Task: estimate the r2SCAN result for a freestanding sheet of Ge5SnO6 (remark: doubtful).
Answer: E_vac − E_CBM 2.65 eV

Q: What does PBEsol give for a freestanding sheet of BiSbS3 (remark: doubtful)?
A: The E_vac − E_CBM is 5.26 eV.

Task: estimate the HSE06@PBE result for a freestanding sheet of GeTe (in-plane εxx = εyy = -1.5%).
Answer: E_vac − E_CBM 3.29 eV

Task: estimate the r²SCAN+rVV10 result for a freestanding sheet of CaPb3I8 (in-plane εxx = εyy = +0.75%).
Answer: E_vac − E_CBM 3.55 eV

Task: estimate the HSE06 result for a sheet of GeSSe (remark: doubtful).
Answer: E_vac − E_CBM 5.64 eV

Task: estimate the r2SCAN result for a sheet of GeO.
Answer: E_vac − E_CBM 3.20 eV

Task: estimate the PBEsol result for a sheet of ZnBi2Te4 (on the lattice of MnBi2Te4).
Answer: E_vac − E_CBM 4.53 eV

Task: estimate the PBE result for a sheet of Ta2MoS5Se (remark: doubtful).
Answer: E_vac − E_CBM 5.61 eV

Q: What does PW91 give for a sheet of WMoTe4 (+1.6% biaxial strain in its plane) (remark: doubtful: the k-points may have missed a band edge, or a crossing of bands)?
A: The E_vac − E_CBM is 4.00 eV.

Q: What does HSE06@PBE give for a sheet of MoW3Se8 (+2% biaxial strain in its plane)?
A: The E_vac − E_CBM is 3.67 eV.

Task: estimate the PBEsol result for a freestanding sheet of GeSb2STe3 (uniaxial strain εxx = +1.6%, x ∥ shortest lattice vector) (remark: doubtful).
Answer: E_vac − E_CBM 4.38 eV

Task: estimate the HSE06@PBE result for a freestanding sheet of Hf3Se5S.
Answer: E_vac − E_CBM 4.58 eV

Task: estimate the PBE result for a freestanding sheet of InTe.
Answer: E_vac − E_CBM 4.02 eV

Q: What does revPBE give for a freestanding sheet of SnSSe?
A: The E_vac − E_CBM is 4.92 eV.

Task: estimate the HSE06 result for a freestanding sheet of PdSeO3.
Answer: E_vac − E_CBM 3.55 eV

Q: What does PBEsol give for a freestanding sheet of Ga2TeSe (uniaxial strain εxx = +2%, x ∥ shortest lattice vector) (remark: doubtful)?
A: The E_vac − E_CBM is 4.29 eV.